{"formula": "HfTi3CN3", "sg": "Pm-3m", "xc": "HSEsol", "DOS near EF (about ±0.2 eV) [states/eV per atom]": 0.260}
{"formula": "PbGe2Si5", "sg": "P3m1", "xc": "HSE06 hybrid DFT", "remark": "without LO-TO splitting", "top zone-centre optical mode [cm^-1]": 479}
{"formula": "Ta2Mo3VC3", "sg": "P3m1", "xc": "HSE06 hybrid DFT", "calculated electronic band gap [eV]": 0.00}
{"formula": "Y2PtCu", "sg": "P4/mmm", "xc": "PET-MAD-S 1.6 (machine-learned potential)", "atomic volume [Å³ per atom]": 20.9}